Calculated properties

compound  case  functional  remark  result
hydroxylated α-Al2O3(0001), with 15.3 bridging OH per nm²  surface O atom (bonded to H and 2 Al, and to Al of the adsorbate; donating 2 H bonds to O; 0.1 Å above the adsorbate-free surface's top heavy atom) beside the adsorbed product of the step O-AlMe2* + H2O → O-AlMe(OH)* + CH4 (earlier: AlMe3 monomer binds at O-H and loses Me as CH4), coverage 0.73 per nm²  r²SCAN+rVV10  the product may have lower forms  d_O-H 0.99 angstrom; distance from O to its nearest bonded Al neighbour 1.86 angstrom; longest O–Al bond length 2.20 angstrom; length of the O-Al bond to the adsorbed species 1.91 angstrom; shortest H···acceptor distance for H-bonds donated to O 1.94 angstrom
(2×1)-reconstructed Si(100) surface with one Si–OH and one Si–H per dimer, all Si–OH on the same side of the row  O atom (in OH; bonded to H, and to Si of the surface; donating an H bond to O) of reacted H2O2 (split into 2 × OH (on Si)), at a coverage of 0.85/nm²  r²SCAN+rVV10  other products may be lower  d_O-H 0.97 angstrom; distance from adsorbate O to the bonded surface Si atom 1.62 angstrom; H···acceptor distance of the hydrogen bond donated to O 1.99 angstrom; height above the topmost non-hydrogen atom of the adsorbate-free surface 0.6 angstrom
bare NiSi(010), in the setting Pnma, whose b is the shortest axis  O atom (bonded to H and C, and to Si of the surface; donating an H bond to O) of intact adsorbed acetylacetone (enol), coverage 0.89 per nm²  r²SCAN+rVV10  the thin slab distorts; the surface is metastable, as it has a lower form  d_O-H 1.03 angstrom; d_O-C 1.52 angstrom; distance from adsorbate O to the bonded surface Si atom 1.83 angstrom; H···acceptor distance of the hydrogen bond donated to O 1.48 angstrom; height above the topmost non-hydrogen atom of the adsorbate-free surface 1.5 angstrom
low-cristobalite SiO2 (101) facet terminated by single silanols at 4.9/nm²  surface O atom (bonded to H and Si, and to Hf of the adsorbate; 0.1 Å above the adsorbate-free surface's top heavy atom) beside the adsorbed product of the step Si-O-H* + HfCl4 → Si-O-HfCl3* + HCl (earlier: SiCl4 binds at O-H and loses Cl as HCl, then H2O replaces the grafted group's Cl with OH, releasing HCl (three times)), at a coverage of 0.61/nm²  r²SCAN+rVV10  the product may have lower forms  d_O-H 0.97 angstrom; d_O-Si 1.67 angstrom; length of the O-Hf bond to the adsorbed species 2.31 angstrom
Si0.5Ge0.5(100)-(2×1):H with one H per dimer atom  O atom (in C3H7O2; bonded to H and C) of reacted EtCOOH (turned into C3H7O2 (with H from the slab, on Si)), at a coverage of 0.82/nm²  r²SCAN+rVV10  one random arrangement of the alloy; other products may be lower  d_O-H 0.97 angstrom; d_O-C 1.41 angstrom; height above the topmost non-hydrogen atom of the adsorbate-free surface 1.4 angstrom
hydroxylated m-HfO2(-111) slab with 2.3 singly coordinated and 2.3 bridge-bonded OH groups per nm² of surface  O atom (in C5H6HfO; bonded to H and Hf, and to Hf of the surface) of the adsorbed product of the step (O)2Hf(C5H5)(NMe2)* + H2O → (O)2Hf(C5H5)(OH)* + HNMe2 (earlier: HfCp(NMe2)3 binds at O-H and loses NMe2 as HNMe2, then the grafted group loses NMe2 as HNMe2 to another O-H), at a coverage of 0.76/nm²  r²SCAN+rVV10  the product may have lower forms  d_O-H 0.96 angstrom; d_O-Hf 2.14 angstrom; distance from adsorbate O to the bonded surface Hf atom 2.16 angstrom; height above the topmost non-hydrogen atom of the adsorbate-free surface 0.3 angstrom
amorphous InGaZnO4 with 6.9 OH groups/nm²  surface O atom (bonded to H and Ga, and to Si of the adsorbate; 0.5 Å below the adsorbate-free surface's top heavy atom) beside intact adsorbed SiCl4, at a coverage of 0.86/nm²  r²SCAN+rVV10  one small patch, and a learned potential made the glass; the surface is metastable, as it has a lower form; at best metastable, as a reacted form is lower  d_O-H 0.97 angstrom; d_O-Ga 1.92 angstrom; length of the O-Si bond to the adsorbed species 1.83 angstrom
bare, unpassivated (-111) surface of the monoclinic polymorph of ZrO2  surface O atom (bonded to H and 2 Zr; 0.1 Å above the adsorbate-free surface's top heavy atom) beside reacted H2S (split into SH (on Zr) and H (on O)), at a coverage of 0.75/nm²  r²SCAN+rVV10  other products may be lower  d_O-H 0.97 angstrom; distance from O to its nearest bonded Zr neighbour 2.17 angstrom; longest O–Zr bond length 2.19 angstrom
Ru(0001), with a quarter layer of O in hcp hollows (2×2)  O atom (bonded to H and C; donating an H bond to O) of intact adsorbed acetic acid, coverage 0.99 per nm²  r²SCAN+rVV10  -  d_O-H 1.01 angstrom; d_O-C 1.30 angstrom; H···acceptor distance of the hydrogen bond donated to O 1.59 angstrom; height above the topmost non-hydrogen atom of the adsorbate-free surface 2.2 angstrom
hydroxyl-covered wurtzite-type ZnO(0001) bearing 5.6 bridge-bonded OH groups per square nanometer  surface O atom (bonded to H and 2 Zn; accepting an H bond from O, donating an H bond to O; 0.2 Å above the adsorbate-free surface's top heavy atom; one of 2 alike) beside intact adsorbed EtOH, at a coverage of 0.92/nm²  r²SCAN+rVV10  the slab has an unscreened polarization field; at best metastable, as a reacted form is lower; a bond of the surface opens  d_O-H 0.97 angstrom; distance from O to its nearest bonded Zn neighbour 2.04 angstrom; longest O–Zn bond length 2.05 angstrom; H···acceptor distance of the hydrogen bond donated to O 2.02 angstrom; H···A distance as acceptor A in O–H···A 2.25 angstrom
bare Cu(111)  O atom (bonded to H and C) of intact adsorbed ethylene glycol, coverage 1.14 per nm²  r²SCAN+rVV10  -  d_O-H 0.97 angstrom; d_O-C 1.42 angstrom; height above the topmost non-hydrogen atom of the adsorbate-free surface 3.2 angstrom